{"formula": "Ta5Mo", "sg": "P4/mmm", "case": "(110) surface, 9.2 Å film", "xc": "r2SCAN meta-GGA", "WF [eV]": 4.8}
{"formula": "bcc Fe", "case": "W substitutional (W_{Fe}), substituted fraction x = 1/32", "xc": "r2SCAN meta-GGA", "density of electronic states g(E) within roughly 0.4 eV on either side of the Fermi level [states/eV per atom]": 0.725, "spin polarisation of the electronic states near the Fermi level [%]": -47.71, "total spin magnetic moment of the cell [μB]": 77.99, "largest atomic spin magnetic moment [μB]": 2.783}
{"formula": "Ag3O4", "case": "(010) surface slab, ≈9 Å thick, O → N substitution at the outermost O sites", "xc": "DFT-LDA", "density of electronic states g(E) within roughly 0.2 eV on either side of the Fermi level [states/eV per atom]": 0.412}
{"formula": "BaLa2Pt", "sg": "R-3m", "case": "(11-20) surface, 10.6 Å film", "xc": "optB88-vdW", "remark": "doubtful: it includes the strain energy of another functional's geometry", "surface energy γ [J m⁻²]": 0.9}
{"formula": "MgCd5Te6", "sg": "P-4m2", "case": "neutral Cd self-interstitial (Cd_{i}), pure-element reservoirs, 24-atom supercell", "xc": "BEEF-vdW", "remark": "doubtful", "E_f [eV]": 1.6}
{"formula": "Sc2CS", "sg": "R-3m", "case": "neutral Sc vacancy, 28-atom cell", "xc": "r²SCAN+rVV10", "density of electronic states g(E) within roughly 0.4 eV on either side of the Fermi level [states/eV per atom]": 0.378}
{"formula": "BeCdSe2", "sg": "I-42d", "xc": "r²SCAN+rVV10", "calculated largest gap near EF [eV]": 2.271, "calculated energy gap between occupied and unoccupied states [eV]": 2.271}
{"formula": "Sc8P2As2Bi3Sb", "sg": "C2/m", "xc": "PET-OMat-S (machine-learned potential)", "Hill shear modulus [GPa]": 35.17, "VRH-averaged elastic modulus E [GPa]": 90.72, "highest Γ-point phonon frequency of the simulation cell [cm^-1]": 283.3, "energy of mixing ΔE_mix (reference states: Sc4PAsBi2 and Sc4PAsSb2, both in space group Imma) [meV per atom]": -6.715, "Poisson's ratio νH in the Hill approximation": 0.290, "polycrystalline longitudinal sound velocity [km s⁻¹]": 4.484}